With HISS, we obtain for oxygen vacancy near the a-HfO2/a-InGa3Zn2O8 interface (mixed Ga/In coordination (1 Ga, 2 In), 4.1 Å inside a-InGa3Zn2O8 from interface 1) (remark: one site in one model; one charge is only metastable; the glass itself may hold the carrier; a nearby site is lower; a lower structure may be missing; the same calculation in HSE06 missed its lab check) a transition level above valence band of amorphous InGa3Zn2O8 (+2/+1) of 3.87 eV.
With r²SCAN, we obtain for an O vacancy near the interface of amorphous Al2O3 on amorphous InGa3Zn2O8 (2.6 Å into the amorphous InGa3Zn2O8 from interface 1, at a site bonded to 1 Ga + 2 Zn) (remark: one site in one model; a metastable level in HSE06; the glass itself may hold the carrier; the same calculation in HSE06 missed its lab check) a transition level above valence band of amorphous InGa3Zn2O8 (+1/0) of 1.20 eV.